Simulation summary

[r²SCAN molecular dynamics] bare TiN(100), one impact of a neutral 5 eV Cl atom, incident along the normal, aimed at a point 0.1 Å from the highest Ti atom, on a line that passes 0.10 Å from Ti 0.2 Å below the top and 0.10 Å from N 2.2 Å below the top, slab at 0 K (remark: one trajectory, not a mean): max. Cl depth relative to the highest host atom (positive below, negative above) = -1.52 angstrom, closest approach d_min of the incident particle to any N atom = 2.66 angstrom, closest approach d_min of the incident particle to any Ti atom = 1.65 angstrom